First-principles data

formula; symmetry; theory; result
Lu2PBr2; #164; r2SCAN; line resistivity at 8 nm linewidth and 300 K (square cross-section, r2SCAN) 34.8 micro-ohm cm
Sc4GeAs3; #221; r2SCAN; line resistivity at 8 nm linewidth and 300 K (square cross-section, r2SCAN) 50.0 micro-ohm cm
LiMgHg2; #225; r2SCAN; line resistivity at 8 nm linewidth and 300 K (square cross-section, r2SCAN) 17.3 micro-ohm cm
Ti3Co3B2P; P-62m; r2SCAN; line resistivity at 8 nm linewidth and 300 K (square cross-section, r2SCAN) 11.9 micro-ohm cm
TaMoAs2; #187; r2SCAN; line resistivity at 8 nm linewidth and 300 K (square cross-section, r2SCAN) 28.5 micro-ohm cm
Li2MgGa2; #166; r2SCAN; line resistivity at 8 nm linewidth and 300 K (square cross-section, r2SCAN) 34.3 micro-ohm cm
Zr2CS MAX phase; #194; r2SCAN; "line resistivity at 8 nm linewidth and 300 K (square cross-section, r2SCAN) 37.6 micro-ohm cm; phonon-limited resistivity–density product at 300 K 97.8 μΩ cm g/cm³"
NiPdZn2; #123; r2SCAN; line resistivity at 8 nm linewidth and 300 K (square cross-section, r2SCAN) 10.8 micro-ohm cm